DFT results

At the r2SCAN level, interstitial H in amorphous In-Ga-Zn oxide (In:Ga:Zn = 1:3:2) (charge -1, with H bonded to Zn at 1.76 Å, In at 1.83 Å, and 2.40 Å from the nearest O) (remark: a learned potential made the glass; this method's wavenumbers just missed their lab check) shows a frequency of the highest harmonic H mode of 1612 cm⁻¹ and a Bader atomic charge of H of -0.45 e. According to LAK on r²SCAN geometries, an O atom (bonded to 3 Ga at 1.88 to 1.92 Å) (the lower in coupling of 2 such) in Ga$_2$O$_3$ in the amorphous phase (defect-free, quenched sample 2) (remark: such values missed their lab check; a learned potential made the glass) has an electric quadrupole coupling constant C_Q of the O-17 nucleus of 4.98 MHz. According to HSE06 on r²SCAN geometries, W-doped In$_2$O$_3$ (Ia-3, 6.25% of In sites substituted, 1.9×10²¹ cm⁻³) (periodic array of neutral dopants, site beside 6 O, at the undoped r2SCAN lattice, site symmetry 2, no spin-orbit coupling) (remark: not checked against measurements; another form is close in energy, and other methods may prefer it) has a mean energy of the minority-spin W d level in the conduction band (above the valence band edge) of 6.02 eV, a bottom of the minority-spin W d level in the conduction band (above the valence band edge) of 5.67 eV, a top of the minority-spin W d level in the conduction band (above the valence band edge) of 6.38 eV, an electron filling of the minority-spin tungsten d level within the conduction band of 0.0 % and a share on W of the minority-spin W d level in the conduction band of 51 %. At the LAK on r²SCAN geometries level, an O atom (bonded to 4 In; to 3 In without the defect; 3.73 Å from the defect) at an O vacancy holding one H (charge -1; as H on metal; the missing O was bonded to 3 In and 1 Zn; nearest metals In at 1.9 Å, Zn at 2.3 Å, In at 2.3 Å, In at 2.5 Å and In at 3.7 Å) in amorphous indium gallium zinc oxide with an atomic ratio of In:Ga:Zn = 5:1:3 (remark: such values missed their lab check; a learned potential made the glass; it may ionize in a larger cell; metals trap two of the electrons, and in HSE06 such forms are almost never as stable as charge +1) shows an electric quadrupole coupling constant C_Q of the O-17 nucleus of 1.89 MHz. At the RPBE level, C at the Σ19 (116)[1-10] STGB in bcc Mo (one solute atom per 0.61 nm²) (remark: only its sign in r2SCAN was checked against measurements) shows a change in ideal work of separation per segregant atom, Rice-Wang thermodynamic model, segregant at its most favourable site on either fracture surface (negative if embrittling) of -0.21 eV. According to r2SCAN, Si_W at the (103)[010] symmetric tilt grain boundary in C11b WSi$_2$ (one antisite atom per 1.00 nm²) (remark: not checked against measurements) has a Rice-Wang change in work of separation per antisite atom, with the antisite atom at its most stable site on either fracture surface (negative = embrittling) of -3.58 eV, a ΔW$_{sep}$/A, antisite atom at its most stable site on either fracture surface of -0.58 J m-2 and a surface segregation energy of an antisite defect in bulk WSi$_2$, most stable site on either fracture surface, negative if bound of -5.14 eV. According to HSE06, an O atom (bonded to 2 Si at 1.65 Å with an angle of 129°; 2.7 Å from the defect's centre; 1.0 Å into the Si from the interface) at a Si dangling bond (backed by three Si, a centre of the Pb family) with added OH (charge 0; 0.3 Å into the Si from the interface) in a stack of SiO$_2$/Si(001) (model 3) (remark: one small model of the interface; includes a wider rearrangement of the stack; atoms move off their sites) has an O IAO charge (ground state) of -0.88 e. According to ωB97M-V//r²SCAN+rVV10, AlMe3 adsorbed on bare rutile TiO2(110) (coverage 0.87 per nm², intact) (remark: not checked against measurements; partly dissociated, with a bond stretched by over 18%; depends on the slab's thickness; at best metastable, as a reacted form is lower in r2SCAN+rVV10) has a binding energy relative to ½ Al2Me6(g) (negative = more stable than the free dimer) of -1.18 eV. According to rev-vdW-DF2, the conversion of cyclo[CH$_2$CH$_2$CHCHCH] to cyclopentadiene and atomic hydrogen (all species adsorbed) on the cobalt/silicon-terminated (110) plane of CoSi$_2$ (remark: the barrier may be too low, as DFT didn't follow the whole path) has a C–H distance in the transition state, breaking bond of 1.58 Å, a rigid-slab imaginary frequency at the first-order saddle point, given as a positive number of 672 cm⁻¹, a transition-state net Bader charge of the adsorbate of -1.28 e and a ZPE correction to E$_a$,fwd of -0.16 eV. According to HISS, Cl occupying the oxygen site in amorphous 4:1:1 In-Ga-Zn oxide (at an O site originally bonded to Zn at 2.02 Å, In at 2.16 Å, In at 2.16 Å, In at 2.39 Å) (remark: a learned potential made the glass; not checked against measurements; one site in one model) has an O vacancy filling energy relative to ½Cl$_2$ (q = 0 empty, q = +1 filled, E$_F$ at the CBM, negative if exothermic) of -2.55 eV and an O vacancy filling energy relative to ½Cl$_2$ (q = +2 empty, q = +1 filled, E$_F$ at the CBM, negative if exothermic) of -2.58 eV. At the LAK ΔSCF on r²SCAN geometries level, an O atom (neighbours Zn at 2.00 Å (which has 4 O), In at 2.03 Å (6 O), In at 2.09 Å (5 O); 3.78 Å from the defect) at an O vacancy (charge 0; the missing O was bonded to 3 In; nearest metals In at 1.9 Å, In at 2.1 Å, In at 2.4 Å, Ga at 3.3 Å and Ga at 3.6 Å) in amorphous InGaZnO4 of low density (4.75 g/cm³) (remark: not checked against measurements; a learned potential made the glass) shows an oxygen 1s core-level binding energy minus its mean value in the film without defects of -0.96 eV. According to optB88-vdW//rev-vdW-DF2, the reaction Al(C2H5)2Cl* → Al(C2H5)Cl* + C2H5* on Al/Sc-terminated Al3Sc(111) (remark: this method puts whole depositions too far uphill) has a ΔE$_r$ (each adsorbed species calculated separately) of -0.01 eV. At the RPBE//rev-vdW-DF2 level, N(CH$_3$)$_2$ ligand loss, Al(N(CH$_3$)$_2$)F$_2$* → AlF$_2$* + N(CH$_3$)$_2$*, on the Al/Rh-terminated (110) face of RhAl (remark: this method puts whole depositions too far uphill) shows a ΔE$_r$ (each adsorbed species calculated separately) of 0.46 eV. According to transition-state theory on RPBE//r²SCAN+rVV10, the etch step (*Si)3SiH + HCl(g) → (*Si)3SiCl + H2(g) (HCl replacing H) on Si(111):H with one H per top Si (1.15 nm² cell) (remark: r2SCAN+rVV10 missed its lab check on barriers) has a log10(rate/s⁻¹) per free site, from the gas at 1 Torr and 25 °C of -23.4, a log10(rate/s⁻¹) per free site, from the gas at 1 Torr and 250 °C of -12.0 and a log10(rate/s⁻¹) per free site, from the gas at 1 Torr and 600 °C of -5.8. At the RPBE//rev-vdW-DF2 level, the reaction Zn(Me-amd)* → Zn* + Me-amd* on Rh(111) (Me-amd: N,N'-dimethylacetamidinate) (remark: this method puts whole depositions too far uphill) shows a ΔE$_r$ (each adsorbed species calculated separately) of -0.39 eV. At the ωB97X-D3(BJ) level, gaseous IrH2F2 (name: difluorodihydridoiridium) shows a Hirshfeld charge on Ir of 0.45 e, a Hirshfeld charge per H atom of 0.04 e, a Hirshfeld charge per F atom of -0.27 e, an integrated spin density on the Ir atom (Hirshfeld partitioning) of 0.77, a Hirshfeld atomic spin population of each H of -0.01 and a Hirshfeld atomic spin population of each F of 0.12. At the r²SCAN+rVV10 level, AbA BcB CaC AbA BcB CaC AbA BcB-stacked 8-layer WSe$_2$ (sites lettered from the bottom, anions in capitals) (remark: not checked against measurements) shows a binding energy per interface between layers of 21.99 meV/Å². At the LAK + Boltzmann transport with a constant mean free path level, Ti$_2$ReB$_2$ (P4/mbm) (r2SCAN structure) (remark: not checked against measurements) shows a transverse Lorentz-force magnetoresistance Δρ/ρ (mean over three axes, B × MFP = 100 T nm) of 1.3 %, a transverse Lorentz-force magnetoresistance Δρ/ρ (mean over three axes, B × MFP = 1000 T nm) of 39 %, an ordinary (orbital) longitudinal magnetoresistance averaged over three axes at a field–mean-free-path product of 100 T nm of 0.52 % and an ordinary (orbital) longitudinal magnetoresistance averaged over three axes at a field–mean-free-path product of 1000 T nm of 5.9 %. At the r²SCAN+rVV10 level, the reaction O-H* + HfI4 → O-HfI3* + HI at a full inhibitor layer of trimethoxy(propyl)silane (bound by Si(nPr)(OMe)3 + H* → SiC5H13O2* + CH4O; 2.5 per nm²), less one molecule per cell, on amorphous HfO$_2$ surface with an OH density of 6.7 nm⁻² (1.19 nm² cell) (remark: not checked against measurements; from a constrained structure, not a true saddle; one patch of a glass that a learned potential made; the constraint may raise the top; the true top may be higher) shows an apparent barrier (transition state vs. separated reactants) of -0.20 eV, a surface reaction barrier starting from the adsorbed state of 1.18 eV and an E$_{TS}$(inhibited) − E$_{TS}$(uninhibited), each at its best site of 1.94 eV. According to scalar-relativistic r²SCAN, a free pair of neutral vanadium and cadmium atoms (lowest electronic state found, relative to the separate atoms) (remark: not checked against measurements; r2SCAN's free V atom has a configuration that isn't the lowest in CCSD(T)) has an interatomic potential at 1.6 Å of 12.62 eV, an interatomic potential at 1.8 Å of 5.718 eV, an interatomic potential at 2 Å of 2.443 eV, an interatomic potential at 2.2 Å of 0.761 eV, an interatomic potential at 2.4 Å of -0.051 eV and an interatomic potential at 2.6 Å of -0.378 eV. According to r²SCAN-D4//ωB97X-D3(BJ), the gas-phase ion-pair formation e⁻ + HfF2(NMe2) → HfF(NMe2)⁺ + F⁻ + e⁻ (remark: not checked against measurements) has a 0 K thermochemical limit for the reaction of 10.02 eV. According to r2SCAN, Si solute atom at an Ir lattice site, coherent TB on (111), in Ir (Fm-3m) has a Bader charge on Si at the site closest to the fault plane of 0.98 e, a nearest-neighbour distance of Si at the site closest to the fault plane of 2.692 Å, a Bader charge on Si in the bulk-like region far from the fault of 1.00 e, a distance between Si and its closest neighboring atom, far from the fault of 2.69 Å and a relaxation volume far from the fault of -1.8 Å^3. At the HSE06 level, a nitrogen vacancy (VN) in sinoite (Si$_2$N$_2$O) (charge -2, spin 1/2, about C1 symmetry, nucleus: Si with 1 O at 1.64 Å and 3 N at 1.68 to 1.75 Å, 3.24 Å from the atom with the most spin) (remark: the isotropic part lacks core polarization) shows a ²⁹Si isotropic hyperfine coupling constant of -61.0 MHz and a ²⁹Si anisotropic hyperfine parameter b (with A∥ = a + 2b) of -2.93 MHz. According to RPBE//rev-vdW-DF2, cyclo[CH(O)CHCHCHCHCH] adsorbed on Ru(0001) (remark: the same calculation in rev-vdW-DF2 missed its lab check) has a reaction energy to form it from the gases H$_2$O, CH$_4$ and H$_2$ of 7.40 eV.